DFT results

amorphous mixed oxide of indium, gallium and zinc in the atomic proportions 5:1:6, H atom (neighbours Zn at 1.59 Å (which has 3 O), Zn at 1.70 Å (3 O); nearest O at 2.48 and 2.75 Å) at an O vacancy holding one H (charge 0; as H on metal; the missing O was bonded to 3 In and 1 Zn; nearest metals Zn at 1.9 Å, In at 2.5 Å, Zn at 2.6 Å, In at 2.6 Å and In at 2.8 Å); LAK on r²SCAN geometries (remark: a learned potential made the glass; the structure isn't a minimum in HSE06; it may ionize in a larger cell; this form is never the stable one in HSE06); site-projected s spin magnetisation (PAW sphere): 0.003 electrons
amorphous mixed oxide of indium, gallium and zinc in the atomic proportions 1:1:2, Zn atom (neighbours O at 1.87, 1.95, 2.02 and 2.11 Å; nearest metal Ga at 2.76 Å; 4.25 Å from the defect) at an O vacancy (charge +1; the missing O was bonded to 2 In and 1 Ga; nearest metals In at 2.1 Å, Ga at 2.5 Å, In at 2.6 Å, Zn at 3.1 Å and In at 4.0 Å); HSE06 on r²SCAN geometries (remark: a learned potential made the glass; this form is never the stable one in HSE06); site-projected s spin magnetisation (PAW sphere): 0.007 electrons; p-orbital spin population in the atom's PAW sphere: 0.006 electrons; on-site d spin population (PAW sphere): 0.000 electrons
a-InGaZnO4 cooled at a rate of 3 × 10¹² K/s, O atom (neighbours Ga at 1.87 Å (which has 5 O), Zn at 1.91 Å (4 O), In at 2.05 Å (5 O); 2.52 Å from the defect) at interstitial H (charge 0; as H on metal; nearest metals Zn at 1.8 Å, Ga at 2.7 Å, Zn at 2.8 Å, Ga at 3.1 Å and Ga at 3.2 Å); LAK on r²SCAN geometries (remark: a learned potential made the glass; this form is never the stable one in HSE06); site-projected s spin magnetisation (PAW sphere): 0.003 electrons; p-orbital spin population in the atom's PAW sphere: 0.056 electrons
amorphous mixed oxide of indium, gallium and zinc in the atomic proportions 10:1:1, In atom (neighbours O at 2.04, 2.05, 2.09 and 2.24 Å; nearest metal Zn at 2.98 Å; 2.43 Å from the defect) at an O vacancy (charge +1; the missing O was bonded to 4 In; nearest metals In at 2.2 Å, In at 2.3 Å, In at 2.4 Å and In at 2.7 Å); LAK on r²SCAN geometries (remark: a learned potential made the glass; it may ionize in a larger cell; this form is never the stable one in HSE06); site-projected s spin magnetisation (PAW sphere): 0.006 electrons; p-orbital spin population in the atom's PAW sphere: -0.002 electrons; on-site d spin population (PAW sphere): 0.000 electrons